Simulation summary

Q: What does r²SCAN give for CuNi6Rh5 [Cmmm]?
A: The electronic DOS at the Fermi energy is 0.79 per eV per atom.

Q: What does r²SCAN give for LuRhSn [P-62m]?
A: The electronic DOS at the Fermi energy is 0.53 per eV per atom.

Task: estimate the r²SCAN result for PdPt2Pu [P4/mmm].
Answer: electronic DOS at the Fermi energy 0.65 per eV per atom

Task: estimate the r²SCAN+rVV10 result for gold(I) fluoride [Pnma].
Answer: electronic DOS at the Fermi energy 0.054 per eV per atom

Task: estimate the r²SCAN result for Fe4HfZr [F-43m].
Answer: electronic DOS at the Fermi energy 0.55 per eV per atom

Q: What does r²SCAN give for PdSnZr [Pnma]?
A: The electronic DOS at the Fermi energy is 0.12 per eV per atom.

Q: What does r²SCAN give for Cd4HgO5 [I4/m]?
A: The electronic DOS at the Fermi energy is 0.069 per eV per atom.

Task: estimate the r²SCAN result for Ca2RuZn2 [Immm].
Answer: electronic DOS at the Fermi energy 0.55 per eV per atom